First-principles data

| Formula | Theory | Remark | Result |
|---|---|---|---|
| Sn/3C-SiC(001) | r²SCAN with HSE06 band edges | this method failed its lab check | n-type Schottky barrier height 0.58 eV; p-type Schottky barrier height 1.65 eV |
| Pna2_1 BiInO3(010)/P2_1/c As2Se3(010) heterojunction | r²SCAN+rVV10 with HSE06 band edges | - | ΔE_v (BiInO3 relative to As2Se3) -1.46 eV |
| VNi2 on ZnO(10-10) | r²SCAN with HSE06 band edges | this method failed its lab check | n-type Schottky barrier height -0.13 eV; p-type Schottky barrier height 2.63 eV |
| RuB2/GaAs(001) | r2SCAN | - | interfacial energy per unit area (γ_int) 1.75 J m⁻² |
| Rh(111) in contact with LiF(110) | r²SCAN+rVV10 with HSE06 band edges | - | n-type Schottky barrier height 6.27 eV |
| In0.8125Al0.1875P/In0.4375Ga0.5625As on InP(001) | HSE06 with spin–orbit coupling | - | ΔE_c (In0.4375Ga0.5625As relative to In0.8125Al0.1875P) -0.542 eV; ΔE_v (In0.8125Al0.1875P relative to In0.4375Ga0.5625As) -0.507 eV; theoretical E_g(In0.8125Al0.1875P) 1.676 eV; theoretical E_g(In0.4375Ga0.5625As) 0.627 eV |
| Cmcm CaAg(010) grown on P4_2/mnm RuO2(110) | r²SCAN+rVV10 | - | W_sep 2.93 J m⁻²; shortest nearest-neighbour distance across the interface 2.16 angstrom; work function of CaAg minus that of RuO2 -2.82 eV |
| F-43m SiC(110) on P-4m2 Ga2AsP(112) [zincblende (110)] | r²SCAN+rVV10 with HSE06 band edges | - | ΔE_v (SiC relative to Ga2AsP) -1.41 eV; ΔE_c (SiC relative to Ga2AsP) -0.94 eV |
| R3m CsGeI3(11-20)/Pnma MoO3(100) heterojunction | r²SCAN+rVV10 with HSE06 band edges | - | ΔE_v (CsGeI3 relative to MoO3) 3.41 eV; ΔE_c (CsGeI3 relative to MoO3) 1.28 eV |
| Mo3Si on GaN(10-10) | r²SCAN with HSE06 band edges | this method failed its lab check | n-type Schottky barrier height 1.01 eV; p-type Schottky barrier height 2.15 eV |
| Sc0.8Si0.2O1.6 on a 1L-WS2 substrate | r²SCAN with hybrid band edges | a learned potential made the glass; this method failed its lab check | electron barrier height 2.26 eV; hole barrier height 2.135 eV |
| P4mm BaTiO3(110) grown on R-3m SrZrN2(10-14) | r²SCAN+rVV10 | - | W_sep 1.39 J m⁻²; shortest nearest-neighbour distance across the interface 1.83 angstrom; interfacial dipole 0.77 eV |